1. dicesium lithium hexacyanochromate(III) (Cs2LiCr(CN)6) in P2_1/c, monoclinic: DFT-r2SCAN calculated least direct gap 2.97 eV
2. K2TeSe2 in Cmc2_1, orthorhombic: DFT-HSE06 calculated least direct gap 1.47 eV, calculated band gap with spin-orbit coupling 1.24 eV, calculated least direct gap with spin-orbit coupling 1.39 eV
3. Ag8VS6 in Pmn21: DFT-HSE06 calculated least direct gap 1.03 eV
4. C5H4BrCl2CuN in C2/c, monoclinic: DFT-HSE06 calculated least direct gap 3.12 eV
5. MgCdZn2O4 in I-42m, tetragonal: DFT-HSE06 calculated least direct gap 2.48 eV, calculated band gap with spin-orbit coupling 2.48 eV
6. CaGeVO5 in C2/c, monoclinic: r²SCAN+U calculated least direct gap 0.89 eV
7. ferric arsenate (FeAsO4) in P3_121, trigonal: DFT-HSE06 calculated least direct gap 4.45 eV
8. Pb2(PO4)I in P2_1/c, monoclinic: DFT-HSE06 calculated least direct gap 3.84 eV, calculated band gap with spin-orbit coupling 3.21 eV, calculated least direct gap with spin-orbit coupling 3.22 eV
9. BaSn2VCl8 in P-1, triclinic: DFT-HSE06 calculated least direct gap 3.26 eV, calculated band gap with spin-orbit coupling 3.17 eV
10. Cs2RaI4 in C2/m, monoclinic: r²SCAN+rVV10 calculated least direct gap 4.05 eV, calculated band gap with spin-orbit coupling 3.59 eV
11. BaSr2CaSb2O in I4mm, tetragonal: DFT-HSE06 calculated least direct gap 1.48 eV, calculated band gap with spin-orbit coupling 1.27 eV, calculated least direct gap with spin-orbit coupling 1.27 eV
12. Na2Li2ZrO4 in C2/m, monoclinic: DFT-HSE06 calculated least direct gap 5.05 eV, calculated band gap with spin-orbit coupling 5.05 eV
13. CsLi2AcSb2 in P-3m1: DFT-HSE06 calculated least direct gap 1.56 eV, calculated band gap with spin-orbit coupling 1.02 eV, calculated least direct gap with spin-orbit coupling 1.33 eV
14. LiAgSnCl4 in Imma, orthorhombic: DFT-HSE06 calculated least direct gap 4.08 eV, calculated band gap with spin-orbit coupling 3.77 eV, calculated least direct gap with spin-orbit coupling 4.03 eV
15. NaLaEuH6 in P3, trigonal: DFT-HSE06 calculated least direct gap 1.78 eV
16. K2Na2ThO4 in C2/m: DFT-HSE06 calculated least direct gap 3.36 eV, calculated band gap with spin-orbit coupling 3.23 eV, calculated least direct gap with spin-orbit coupling 3.25 eV
17. NaFeCl5 in C2/c, monoclinic: r²SCAN+U+rVV10 calculated least direct gap 0.37 eV
18. K2SrBr4 in Pbam, orthorhombic: DFT-HSE06 calculated least direct gap 5.57 eV, calculated band gap with spin-orbit coupling 5.45 eV, calculated least direct gap with spin-orbit coupling 5.45 eV
19. SnTa(PO4)3 in R3c, rhombohedral: DFT-HSE06 calculated least direct gap 5.61 eV, calculated band gap with spin-orbit coupling 5.50 eV, calculated least direct gap with spin-orbit coupling 5.50 eV
20. CaIrO4 in Pc, monoclinic: DFT-HSE06 calculated least direct gap 1.07 eV
21. AuCr3O8 in C2/m, monoclinic: r²SCAN+U calculated least direct gap 1.41 eV, calculated band gap with spin-orbit coupling 1.23 eV
22. Ni3TiSb2(PO4)6 in R3, rhombohedral: DFT-HSE06 calculated least direct gap 2.57 eV, calculated band gap with spin-orbit coupling 2.47 eV
23. Na2TlNbS4 in Fmm2, orthorhombic: DFT-HSE06 calculated least direct gap 2.76 eV, calculated band gap with spin-orbit coupling 2.67 eV, calculated least direct gap with spin-orbit coupling 2.71 eV
24. Na3DyBi2S6 in C2/m: DFT-HSE06 (remark: 4f levels left out) calculated least direct gap 2.96 eV